At the MS-PBEl level, a neutral Al vacancy defect (next to 6 Al, 2 Rh and 4 W) in tetragonal W₂RhAl₅ (P4/mmm) (32-atom cell, chemical potentials of the pure elements) (remark: doubtful: it includes the strain energy of another functional's geometry) shows a formation energy E_f of 2.23 eV.
At the PET-MAD-S 1.6 (machine-learned potential) level, a neutral In vacancy in Ir3InB (Pm-3m) (40-atom cell, from the pure elements) shows a formation energy E_f of 3.04 eV.
At the r2SCAN level, a neutral N-on-C antisite defect in hexagonal Nb₂CN (P6̄m2) (32-atom cell, chemical potentials of the pure elements) shows a formation energy E_f of -1.47 eV.
According to PBEsol, a neutral Sb-on-Tl antisite (site 1 of 2) in TlSbSe2 (P1) (32-atom cell, from the pure elements) has a formation energy E_f of 1.34 eV.
According to PBEsol, a neutral C interstitial in ZrNbGe2Sb2 (P4mm) (24-atom cell, from the pure elements) has a formation energy E_f of 2.42 eV.
According to r2SCAN+rVV10, a neutral Ti vacancy in BaCa2Ti2H14 (I4/mmm) (38-atom cell, from the pure elements) has a formation energy E_f of 5.36 eV.
At the optPBE-vdW level, a neutral N vacancy defect in orthorhombic Hf₃MnN (Cmcm) (30-atom cell, chemical potentials of the pure elements) (remark: doubtful: it includes the strain energy of another functional's geometry) shows a formation energy E_f of 3.83 eV.
According to PET-MAD-S 1.6 (machine-learned potential), a neutral Au vacancy defect in orthorhombic La₂PtAuZn₄ (Amm2) (32-atom cell, chemical potentials of the pure elements) has a formation energy E_f of 1.65 eV.
At the r2SCAN level, a neutral H vacancy (site 1 of 2) in Rb2SiH5F (I4mm) (36-atom cell, from the pure elements) shows a formation energy E_f of 1.48 eV.
According to MACE-MPA-0 (machine-learned potential), a neutral Ba vacancy defect in orthorhombic BaCu₄Se₃ (Cmcm) (32-atom cell, chemical potentials of the pure elements) has a formation energy E_f of 3.91 eV.
According to PBEsol, a neutral Ti vacancy defect (next to 3 Ti, 12 Zn and 1 Zr) in trigonal ZrTi₃Zn₈ (P3m1) (36-atom cell, chemical potentials of the pure elements) has a formation energy E_f of 2.29 eV.
At the r2SCAN level, a neutral Mo interstitial in NbMo2ReS8 (Pmm2) (24-atom cell, from the pure elements) (remark: doubtful: it includes the strain energy of another functional's geometry) shows a formation energy E_f of 0.46 eV.
According to optB88-vdW, a neutral Ge-on-Se antisite in LaYGeSe (R3m) (28-atom cell, from the pure elements) has a formation energy E_f of 2.93 eV.
According to r2SCAN+D3(BJ)-ATM+SOC, a neutral Sr vacancy defect in tetragonal SrLaRh₂N₂ (P4̄m2) (24-atom cell, chemical potentials of the pure elements) (remark: doubtful) has a formation energy E_f of 4.31 eV.
At the r2SCAN level, a neutral Sr vacancy defect in tetragonal SrMnSn (P4/nmm) (24-atom cell, chemical potentials of the pure elements) shows a formation energy E_f of 2.87 eV.
According to HSE06, a neutral Te vacancy defect (site 3 of 5) in a sheet of hafnium pentatelluride (hafnium-rich, 30 atoms/cell) has a formation energy E_f of 0.54 eV.
According to MS0, a neutral Sc vacancy defect (site 1 of 3) in trigonal Sc₂Rh₃Ga (P3̄m1) (36-atom cell, chemical potentials of the pure elements) (remark: doubtful: it includes the strain energy of another functional's geometry) has a formation energy E_f of 4.00 eV.
At the PBEsol level, a neutral Ga-on-Au antisite in BaAu2Ga2 (I4/mmm) (25-atom cell, from the pure elements) shows a formation energy E_f of 0.06 eV.
According to HSE06, a neutral Cu-on-Si antisite in Cu3Si (Pmmn) (32-atom cell, Si-rich) (remark: doubtful: it includes the strain energy of another functional's geometry) has a formation energy E_f of 0.29 eV.
According to PBEsol+D3(BJ), the neutral O self-interstitial in monoclinic sodium germanate (Cm) (36-atom cell, chemical potentials of the pure elements) (remark: doubtful: it includes the strain energy of another functional's geometry) has a formation energy E_f of 1.37 eV.
At the r2SCAN+D3(BJ) level, a neutral Pt vacancy (site 2 of 3) in ZrSnPt3Se10 (P3m1) (45-atom cell, from the pure elements) shows a formation energy E_f of 4.08 eV.
According to PBEsol, a neutral Fe vacancy defect in cubic Fe₂GaAl (Fm3̄m) (32-atom cell, chemical potentials of the pure elements) has a formation energy E_f of 0.42 eV.
According to r2SCAN, a neutral Nb-on-Pt antisite (site 2 of 4) in Zr2NbPt9 (P4/mmm) (24-atom cell, from the pure elements) has a formation energy E_f of 1.38 eV.
At the r2SCAN+D3(BJ)-ATM level, a neutral Ag vacancy defect in tetragonal BeAgVO₄ (I4̄) (35-atom cell, chemical potentials of the pure elements) shows a formation energy E_f of 1.34 eV.